Simulation summary

## Cu(110) surface carrying 22.3 adsorbed hydrogen atoms per nm², with no termination before adsorption, 0.72 nm² cell
r²SCAN+rVV10 results
remark: from a provisional projection
mean ICOHP per H-Cu bond, added H with 4 Cu neighbors: -1.15 eV
mean H-Cu bond order (ICOBI) for added H bonded to 4 Cu: 0.14